Simulation summary

With LDA, we obtain for a neutral nitrogen-site vacancy (site 2 of 6) in Al<sub>2</sub>GaIn<sub>3</sub>N<sub>6</sub> [P3m1] (vs. pure elements, 36 atoms/cell) (remark: doubtful: it includes the strain energy of another functional's geometry) a formation enthalpy of 4.11 eV.
Calculations on the (110) surface of TiN (titanium nitride) (10.5 Å thick) with PBEsol yield a calculated band gap of 0.00 eV. In the lab, bulk TiN (rock-salt (B1), Fm-3m) shows a band gap of 0 eV (a metal, no gap).
Calculations on BaGa4Sn [P3m1] with SevenNet-0 (machine-learned potential) yield a transverse sound velocity v<sub>t</sub> of the polycrystalline aggregate of 0.923 km s⁻¹ and an elastic Debye temperature θ<sub>D</sub> of 106.9 K.
With HSE06@PBE, we obtain for a 2D form of BiSbSe<sub>2</sub>Te [R3m] (1 monolayer) an IP of 5.86 eV.
With SCAN, we obtain for a 2D form of Sn<sub>3</sub>S<sub>2</sub>Te<sub>3</sub>Se (remark: doubtful: it includes the strain energy of another functional's geometry) a heat of formation of -0.18 eV atom⁻¹.
Calculations on MoReS4 [Pm] with LDA yield a mean density of states in a window of roughly ±0.2 eV centred on E<sub>F</sub> of 0.459 states/eV per atom.
Calculations on the (11-20) surface of In2Ga3As4Sb [R3m] (6.3 Å film) with LDA yield an E<sub>vac</sub> − E<sub>CBM</sub> of 4.69 eV.
With PBEsol, we obtain for TiCrN2 [P4/mmm] a cell length a of 2.939 Å, a lattice parameter c of 4.133 Å, a density ρ of 5.948 g/cm3, a mean nearest-neighbour (NN) spacing of 2.067 Å and a minimum distance between any two atoms of 2.067 Å.